Simulation summary

According to GGA-PBEsol, a slab model of the (110) surface of ZrAuGa (~13 Å thick) has a cell parameter a of 4.401 angstrom, a length of lattice vector b of 6.224 angstrom, a mean nearest-neighbour (NN) spacing of 2.655 angstrom and a height difference Δz between the highest and lowest atoms of 11.02 angstrom.

According to vdW-DF3-opt1, a silicon substitutional on gallium (Si_Ga) in Sc3Ga in Pm-3m (doped with 12.5% silicon) has a density of states within about 0.4 eV of the Fermi energy of 1.343 states/eV per atom.